| formula | case | functional | remark | result |
|---|---|---|---|---|
| cubic SrTiO3 (Pm-3m) with a 12.5% Ce fraction on the Ti sublattice (2.1×10²¹ cm⁻³) | neutral dopants on a regular lattice, r2SCAN cell of the dopant-free crystal, SOC off | LAK on r2SCAN geometries | not checked against measurements; forms that distort the whole host were lower | dopant-induced energy shift of the lowest-lying state split from the valence-band edge -0.197 eV; lowest-sublevel spectral weight of the split valence band edge Ev 9 %; energy of the second-lowest VBM-derived level in the doped crystal relative to the undoped VBM -0.090 eV; spectral weight w of the second-lowest-lying state split from the VB edge 89 % |
| SiH3Cl on silicon-terminated tetragonal MoSi2(112) with a pre-existing C6H6 coverage of 1.8 per nm² | slab area 1.65 × 10⁻¹⁴ cm² per cell | rev-vdW-DF2 | - | adsorbate Si–H bond length 1.49 Å; adsorbate Si–Cl bond length 2.08 Å |